Computed values

crystal & method & d$_{min}$ (film–substrate) [angstrom] & dipole-induced potential shift at the interface [eV] \\
\hline
ZrTe$_3$ (001) (P2$_1$/m) grown on Y$_3$Al$_5$O$_{12}$ (100) (Ia-3d) & r²SCAN+rVV10 & 2.00 & 0.294 \\